Calculated properties

## near-interface Si vacancy at nitrided SiO2 on the polar faces of 4H-SiC, 3.2 Å into the 4H-SiC from interface 1, the Si face, (0001), of 4H-SiC against nitrided SiO2, at a site bonded to 4 C
HISS results
remark: one site in one model; a metastable level in HSE06; the defect moves or rebonds away from this site; its rebonding leaves an atom further out short of a bond; the same calculation in HSE06 missed its lab check
thermodynamic transition level ε(+1/-1) relative to the 4H-SiC valence band maximum: 2.15 eV